DFT results

orthorhombic calcium metastannate
functional: r2SCAN+rVV10
net magnetic moment: 0.00 μB/atom

SrAl2ThO6 [I4/mmm]
functional: r2SCAN
net magnetic moment: 0.00 μB/atom

YNi2Si2 [I4/mmm]
functional: r2SCAN
net magnetic moment: 0.00 μB/atom

Zr5Ga4Si [Cmcm]
functional: r2SCAN
net magnetic moment: 0.00 μB/atom